Calculated properties

Crystal & Symmetry & Case & Method & Remark & Surface energy [J/m2] \\
\hline
hexagonal LuCuO3 & P6_122 & (10-10) slab & r²SCAN+U & - & 0.98 \\
orthorhombic MgSb2S4 & Cmc2_1 & (023) slab & r²SCAN+rVV10 & - & 0.34 \\
Fe6Si2B & P-62m & (10-10) surface & r²SCAN & - & 2.26 \\
orthorhombic ScNb3Mn4Be4 & Pmm2 & (001) slab & r²SCAN & - & 2.04 \\
tetragonal Fe2Pd3CuAl6 & P4/mmm & (106) slab & r²SCAN & - & 1.55 \\
orthorhombic Cs2MgGe4 & Pccn & (013) slab & r²SCAN & - & 0.15 \\
tetragonal Ti4Co2Pd3Sn4 & P4_2/nmc & (103) slab & r²SCAN & - & 1.62 \\
NaLiMn2As2 & P4/nmm & (001) surface & r²SCAN & - & 0.28 \\
Ti4Mo2Fe7 & R-3m & (20-25) surface & r²SCAN & - & 2.70 \\
monoclinic N2O4 & P21/c & (010) surface & r²SCAN+rVV10 & - & 0.16 \\
tetragonal TaTcO4 & I4_1md & (110) slab & r²SCAN & - & 1.36 \\
TiVN2 & Fd-3m & (210) surface & r²SCAN & - & 2.04 \\
cubic Sc4Pt4BiSb3 & P-43m & (110) slab & r²SCAN & may be polar & 1.29 \\
monoclinic Ta4Mn5CoAl2 & C2/m & (111) slab & r²SCAN & - & 2.73 \\
tetragonal RbK2I2 & P4/nmm & (110) slab & r²SCAN+rVV10 & - & 0.15 \\
orthorhombic Fr4SrCdTe4 & I222 & (110) slab & r²SCAN+rVV10 & - & 0.23 \\
τ-MnAl & P4/mmm & (110) slab & r²SCAN & - & 1.79 \\
rhombohedral Nb4Mn4Fe9Os3Ge4 & R3 & (3-2-12) slab & r²SCAN+rVV10 & - & 2.65 \\
monoclinic Bi5Fe7O18 & C2 & (110) slab & r²SCAN & - & 0.64 \\
TaMn & Pm-3m & (211) surface, no spin & r²SCAN & - & 3.59 \\
tetragonal PtAuZnGa3 & P4/nmm & (203) slab & r²SCAN & - & 0.89 \\
tetragonal MnO & I-4m2 & (301) slab & r²SCAN & may be polar & 1.25 \\
orthorhombic Ti3CrCo4Si4 & Pmc2_1 & (011) slab & r²SCAN & - & 2.27 \\
trigonal Ni2Cu & P-3m1 & (01-11) slab & r²SCAN & - & 1.92 \\
tetragonal Hf3SiO8 & I-42m & (103) slab & r²SCAN & - & 1.63 \\
K2GeSiB6 & R3m & (01-18) surface & r²SCAN & may be polar & 1.27 \\
Mn3Ga2 & I4/mmm & (103) surface & r²SCAN & - & 1.35 \\
orthorhombic HoRuB2 & Pnma & (011) slab & r²SCAN & - & 2.21 \\
orthorhombic Zr3O3N2 & Cmcm & (023) slab & r²SCAN & - & 1.18 \\
hexagonal VAs & P6_3/mmc & (021) slab & r²SCAN+rVV10 & - & 1.64 \\
rhombohedral CoB & R-3m & (01-15) slab, spin-unpolarized & r²SCAN & - & 2.25 \\
tetragonal MgFe2Ir4Al & P4/mmm & (001) slab & r²SCAN & - & 2.60 \\